Simulation summary

Compound; Space group; System; Functional; Remark; Result
gaseous BMe3(PMe3)⁺; -; doublet, cation of: trimethyl(trimethylphosphine)boron; ωB97X-D3(BJ); -; maximum C–B–P valence angle 114 deg
the gas-phase dissociative electron attachment e⁻ + Pt(OH)(Me-amd) → Pt(OH)⁻ + Me-amd; -; Me-amd: N,N'-dimethylacetamidinato; ωB97M-V//ωB97X-D3(BJ); not checked against measurements; thermochemical threshold at 0 K 2.08 eV
the gas-phase dissociation ScCp2(SiH3)⁺ (rearranged) → ScCp2 + SiH3⁺; -; -; ωB97M-V//ωB97X-D3(BJ); not checked against measurements; dissociation energy (T = 0 K) 3.39 eV
fluorinated bixbyite Y2O3(111), with 3.1 bridging F per nm², after adsorbing 3.1 HF per nm²; -; removal of one surface atom as YF3(g), 1.94 nm² cell; RPBE//r2SCAN+rVV10; "not checked against measurements; a rebuilt layer, which a real surface needn't reach; an upper bound"; lowest removal energy found among the sites, with any ligands supplied by the surface 5.24 eV
cubic Mg1 O1; Fm3̄m; sodium replacing magnesium (NaMg), N↑ − N↓ equivalent to 1 μB at q = 0 and 0 μB at q = -1; HSE; such values missed their lab check; "effective vibrational quantum ħΩ at charge 0 along the generalized coordinate Q between charge states 0 and -1 44 meV; relaxation energy in charge state -1, from the equilibrium geometry of charge state 0 1.06 eV; electron–phonon coupling strength (Huang–Rhys factor) in charge state -1, from the geometry of charge state 0 15; effective vibrational quantum ħΩ at charge -1 along the generalized coordinate Q between charge states 0 and -1 64 meV; emission linewidth at 0 K for electron capture by the 0 charge state 0.71 eV"
H₃O⁺-mediated Al–N bond hydrolysis in AlF₂(H₂O)–NHAl(OH)₂(H₂O) (AlN cluster model) in aqueous solution; -; reactants plus 3 explicit H2O, etchant conc. 1 M, hydrolysis route; r2SCAN-D4/SMD//B3LYP-D4; "this method missed its lab check; includes the metal's uptake of water; the metal may hold too few waters; forms with a further bridge, which can be much lower, were left out"; "Gibbs free energy of association of the separated reactants into the reactant complex at 25 °C -37.6 kJ mol⁻¹; free energy change from the separate reactants to the Al-N bond-breaking transition state at 25 °C 27.1 kJ mol⁻¹; relative free energy of the product complex (PC) at 25 °C, with the sum of the isolated reactants set to zero -96.9 kJ mol⁻¹"
wurtzite GaN; -; complex formed by cadmium replacing gallium and germanium replacing gallium (CdGa–GeGa), charge 0, atom: N with 1 Ge at 1.83 Å, 2 Ga at 1.93 to 1.94 Å and 1 Cd at 2.22 Å, 1.8 Å from the defect; PBEsol ΔSCF on r2SCAN geometries; such values missed their lab check; N 1s binding energy shift with respect to the pristine bulk 0.00 eV
trigonal N1 V2; P3̄1m; interstitial carbon atom (Cᵢ), a further low-energy position, kick-out configuration with C in place of N and host N off its regular sites, C neighboring 6 V and lying 0.01 Å off the closest ideal N site; r2SCAN+rVV10 on rescaled r2SCAN geometries; "not checked against measurements; the lowest interstitial has a host atom off its site, which may take a high barrier to reach"; relative energy E_rel with respect to the site most favoured by r2SCAN (C with 6 V and 1 N neighbours, host N pushed off its lattice site, no zero-point correction) 0.06 eV
rutile TiO₂; -; complex formed by magnesium replacing titanium and an oxygen vacancy (MgTi–VO), charge -1, spin 1/2, about C1 symmetry, nucleus: O with 2 Ti at 1.83 to 1.97 Å and 1 Mg at 1.97 Å, 1.97 Å from the atom with the most spin; HSE; -; "a_iso(¹⁷O) 2.76 MHz; anisotropic ¹⁷O hyperfine coupling constant b (A∥ = a + 2b) -0.50 MHz; atomic spin population (Voronoi partitioning) -0.005 electrons; net p-electron spin within the atom's projector augmented-wave sphere -0.009 electrons"
β-Ga2O3; C2/m; Al on Ga's site next to Mg on Ga's site, charge 0, spin 1/2, on the Ga site with 6 O at a mean 2.00 Å and the Ga site with 6 O at a mean 2.00 Å, about C1 symmetry, nucleus: Ga with 4 O at 1.81 to 1.86 Å, 3.23 Å from the atom with the most spin; HSE; the isotropic part lacks core polarization; "smallest-magnitude principal value of the ⁶⁹Ga hyperfine tensor -5.59 MHz; ⁶⁹Ga A-tensor eigenvalue of intermediate magnitude -6.99 MHz; largest-magnitude principal value of the ⁶⁹Ga hyperfine tensor -7.45 MHz"
amorphous In-Ga-Zn oxide (In:Ga:Zn = 1:1:4); -; "O atom (bonded to 2 In and 1 Zn; to 2 In and 2 Zn without the defect; 3.05 Å from the defect) at interstitial H (charge -1; as a hydroxyl; nearest metals Zn at 2.5 Å, Zn at 2.5 Å, In at 2.7 Å, Zn at 2.7 Å and Zn at 2.8 Å)"; HSE06 on r2SCAN geometries; "such values missed their lab check; a learned potential made the glass; metals trap two of the electrons, and in HSE06 such forms are almost never as stable as charge +1; includes a lasting rearrangement of the glass"; ¹⁷O NMR quadrupolar coupling parameter C_Q 5.22 MHz
Na₂Si₂O₅ with an amorphous structure; -; reaction Na-O + H2 → Na-H + H-O of one molecule with one Na-O bond, at one 2.41 Å bond picked for a low transition state, with the attacked Na bonded to 4 O, and the leaving O to 1 Si and 4 Na at angles of 76°, 89°, 112° and 137° to the bond; rev-vdW-DF2 on r2SCAN+rVV10 geometries; "not checked against measurements; a learned potential made the glass; the search is unsure in glasses with a metal"; energy of the pre-reaction complex relative to the gas-phase molecule and the bare glass 0.22 eV
reaction Cu(hfac)* + H* → Cu* + Hhfac* on Al/Cu-terminated θ-CuAl2(101); -; Hhfac: hexafluoroacetylacetone (enol), hfac: hexafluoroacetylacetonate; harmonic transition-state theory on rev-vdW-DF2; "this method missed its lab check on barriers; the saddle is only one stage's, and another may be higher; a lower path, on which other bonds change too, may exist; the barrier may be far too high, as the path may not begin at the reactant's lowest pose; DFT didn't follow the whole path"; "log₁₀(k_1/s⁻¹), forward step, per site with θ = 1 for each adsorbed reactant, T = 200 °C -8.2; log₁₀(k_1/s⁻¹), forward step, per site with θ = 1 for each adsorbed reactant, T = 300 °C -4.5; log₁₀(k_1/s⁻¹), forward step, per site with θ = 1 for each adsorbed reactant, T = 400 °C -1.8; log10 k_b (s⁻¹ per site, unit coverages) at 300 °C 0.7"
Al(CH₃)₃* on N(CH₃)₂-precovered Mo(321), 3.6 N(CH₃)₂ nm⁻²; -; slab area 1.11 × 10⁻¹⁴ cm² per cell; rev-vdW-DF2; "the layer rearranges into a higher form than its reference, and a lower one may exist; an adsorbed state may be short-lived; it may split as it lands"; "net charge of the adsorbed species by Bader analysis -0.35 e; change in surface work function after adsorption 0.06 eV; ω_max of the adsorbate (harmonic) 3060 cm^-1"
amorphous In-Ga-Zn oxide (In:Ga:Zn = 1:3:6); -; "Ga atom (neighbours O at 1.79, 1.84, 1.84 and 1.89 Å; nearest metal Ga at 3.00 Å; 3.64 Å from the defect) at an O vacancy (charge +2; the missing O was bonded to 1 Ga and 3 Zn; nearest metals Zn at 1.7 Å, Ga at 2.3 Å, Ga at 2.6 Å, Zn at 2.8 Å and Zn at 2.8 Å)"; r²SCAN; "not checked against measurements; a learned potential made the glass; includes a lasting rearrangement of the glass; without the cell's charged background, about 0.2 eV higher per unit of positive charge; with the core hole its sign may differ"; "initial-state gallium 1s core-electron binding energy minus its mean value in the film without defects -0.20 eV; initial-state ΔBE(Ga 1s) vs. the same atom without the defect -0.36 eV"
the reaction Ru(C6H6)(chd)* → Ru(cyclo[CCHCHCHCHCH])(chd)* + H* on Al-terminated RuAl(100) precovered with 14.9 Al per nm²; -; 1.61 nm² cell, chd: 1,3-cyclohexadiene; rev-vdW-DF2; "this method missed its lab check on clean surfaces' barriers; the layer is metastable; it binds differently on the clean surface"; transition-state destabilisation relative to the clean surface, both energies referenced to the gas (positive = less stable) 0.20 eV
cubic Co; Fm3̄m; diffusion of interstitial bromine, ferromagnetic, on the way Br takes a site of Co and pushes that atom out, under 1 bar each of HBr and H2, as if the solution stayed dilute and no compound formed; RPBE + harmonic transition-state theory; "not checked against measurements; the small cell strains the interstitial, raising its energy; the small cell strains the saddle, raising its energy; one saddle of the network is mostly a move of host atoms, with an assumed prefactor"; "log₁₀[Φ/(atoms m⁻¹ s⁻¹)] at 100 °C -80.4; log₁₀[Φ/(atoms m⁻¹ s⁻¹)] at 400 °C -36.4; log₁₀[Φ/(atoms m⁻¹ s⁻¹)] at 800 °C -15.9"
H loss from cyclo[CH(CH₃)CH₂CH₂CH₂CH₂]* to the surface, giving cyclo[C(CH₃)CH₂CH₂CH₂CH₂]* + H*, on Ir(100); -; -; RPBE//rev-vdW-DF2; the reactant is unbound in this method, so this means little; reaction barrier measured from the adsorbed reactant 0.93 eV
the gas-phase protolysis SiCl(CH3)3 + CH3C(O)OH → Si(CH3)3(OC(CH3)(O)) + HCl; -; -; CCSD(T)//ωB97X-D3(BJ); -; Δ_rH(298 K) 2.4 kJ mol⁻¹
SiH₂Cl₂ adsorbed on hydroxylated monoclinic ZrO₂(1̄11), with 2.3 terminal OH, 2.3 bridging OH and 2.3 H₂O per nm²; -; coverage 0.75 per nm², reacted: split into SiH2 (on O) and 2 × Cl (on Zr), 2 Si-Cl bonds opened; rev-vdW-DF2//r2SCAN+rVV10; "not checked against measurements; other products may be lower"; reactive adsorption energy from the gas (negative if exothermic) -1.58 eV
amorphous In2O3; -; nearest metal to an H on metal at an O vacancy holding two H (charge +2); HSE06 ΔSCF on r2SCAN geometries; "not checked against measurements; a learned potential made the glass; without the cell's charged background, about 0.2 eV higher per unit of positive charge"; "site-averaged In 3d CLS (7 In sites, site BE minus mean In BE in the defect-free film) 0.37 eV; ΔE_B(In 3d) relative to the In average in the defect-free film (minimum of 7 In sites) 0.06 eV; highest In 3d core-level shift among 7 In sites, relative to the mean In 3d binding energy of the defect-free film 0.71 eV"
one Ge interstitial in organosilicate glass (SiCOH) with one CH3 per Si; -; charge q = 0, average of all cells; DD-PBE0 on r2SCAN geometries; "not checked against measurements; the glass is a bond-switching model; a lower path may be missing"; migration energy barrier to a distance of 10 Å, referenced to the lowest site 3.06 eV
hexagonal La2O3; P-3m1; Cr on La's site, net spin 3 μB at charge 0 and 4 μB at charge -1; r²SCAN; "one vibration describes it poorly; the host also self-traps holes; such values missed their lab check"; FWHM at 0 K of the luminescence from hole capture by a centre of charge -1 0.35 eV
(101̄0) surface of LaCl₃; -; reaction La(OH)2* + Cl* + H2O(g) → La(OH)3* + HCl(g) at a top La atom (originally bonded to 8 Cl), periodic surface cell, 1.96 nm² in area; r2SCAN+rVV10; not checked against measurements; ligand uptake energy (negative = exothermic) 0.60 eV
rock salt Al0.67Sc0.33N with As on 4.17% of the anion sites; -; σ = 0, single SQS configuration, Al₃₂Sc₁₆N₄₆As₂; r2SCAN+rVV10; -; "effective CN of As 5.7; mean bond length of arsenic atoms 2.398 angstrom"
corundum (Al₂O₃); -; complex formed by gallium replacing aluminum and gallium replacing aluminum (GaAl–GaAl), charge -1, spin 1/2, about C1 symmetry, nucleus: O with 3 Al at 1.81 to 1.93 Å, 2.27 Å from the atom with the most spin; r2SCAN on HSE06 geometries; this charge is never the stable one; "¹⁷O quadrupole coupling constant 2.22 MHz; atomic spin population (Voronoi partitioning) 0.041 electrons"
F–Si(100)(2×1) with one Si–F bond per dimer atom; -; "N atom (in C6H18N3Ti; bonded to 2 C and Ti; one of 3 alike) of reacted Ti(NMe2)4 (split into C6H18FN3Ti (with F from the slab, with no bond to the surface) and C2H6N (on Si)), θ = 0.85 nm⁻²"; r2SCAN ΔSCF on r2SCAN+rVV10 geometries; "its lab check passed, but had no case like this; other products may be lower"; N 1s BE (vs. E_vac of the adsorbate-free surface, one-point calibration to experiment) 403.71 eV
amorphous multicomponent oxide with In, Ga and Zn cations in a mole ratio of 1:4:1; -; O atom (bonded to 1 In, 2 Ga and 1 Zn at 1.97 to 2.23 Å), melt-quench model no. 3, without defects; HSE06 on r2SCAN geometries; "such values missed their lab check; a learned potential made the glass"; ¹⁷O NMR quadrupolar coupling parameter C_Q 1.75 MHz
Ti₃AlC(001)/amorphous HfO₂/Ti₃AlC(001); -; "Al atom (bonded to 1 N at 2.07 Å and 5 Ti at 2.65 to 3.00 Å; bonded to the added N; in the electrode's outer plane) at interstitial N (0.3 Å outside the electrode's outer plane) in a stack"; PBEsol ΔSCF on r2SCAN geometries; "atoms' shifts narrowly missed their lab check; one small model of the interface; the stack's own moments are left out; the frozen core made Al's shifts 12% off in test molecules"; "Al 2p core-level shift relative to the mean binding energy inside the defect-free electrode 0.09 eV; initial-state Al 2p CLS vs. the mean electrode-interior line without the defect 0.12 eV; final-state contribution to the Al 2p core-level shift relative to the mean line inside the electrode without the defect -0.03 eV"
the aqueous oxidation of the Si-Si bond of SiH2-SiH2 in the ring SiH2(SiH2)4 (a cluster model of amorphous silicon) by peracetic acid; -; 3 further explicit waters, etchant at 1 mol/L, an alternative to the lowest path found, one-step oxidation; PBE0-D3(BJ)/SMD//B3LYP-D4; this method missed its lab check; Δ‡G at 25 °C (greatest increase from the reactants or any preceding local minimum) 97.3 kJ mol⁻¹
amorphous In-Ga-Zn oxide (In:Ga:Zn = 4:1:1); -; "O atom (bonded to 3 In and 1 Zn; 3.53 Å from the defect) at interstitial H (charge -1; as H on metal; nearest metals Zn at 1.6 Å, In at 1.9 Å, Ga at 2.8 Å, In at 2.9 Å and Ga at 3.0 Å)"; LAK on r2SCAN geometries; "such values missed their lab check; a learned potential made the glass; usually not the lowest form at this charge; includes a lasting rearrangement of the glass"; ¹⁷O NMR quadrupolar coupling parameter C_Q -2.10 MHz
rutile GeO₂; P4₂/mnm; tungsten replacing germanium (WGe); r²SCAN; this charge state isn't settled; "W–O nearest-neighbour bond length for charge +2 1.90 angstrom; displacement of W from the lattice site in charge state +2 0.00 angstrom; W–O nearest-neighbour bond length for charge +1 1.93 angstrom; displacement of W from the lattice site in charge state +1 0.00 angstrom"